Simulation summary

compound	space group	system	theory	result
CsTi2P2	I4/mmm	-	PET-OMat-S (machine-learned potential)	isotropic shear modulus μ (Hill approximation) 15.13 GPa; E_Hill 38.98 GPa; single-crystal elastic constant C11 65.82 GPa; single-crystal elastic constant C12 39.29 GPa; single-crystal elastic constant C13 8.47 GPa; single-crystal elastic constant C33 46.58 GPa
SnHgTiTe4	R3m	-	rVV10	formation energy -0.25 eV per atom
MgZn2HgSe4	Pmm2	under biaxial strain of +1% in the (001) plane	r2SCAN	volume 25.3 Å^3/atom
YBi2O4Cl	P4/mmm	under biaxial strain of +0.75% in the (110) plane	LDA	calculated lowest direct bandgap 1.537 eV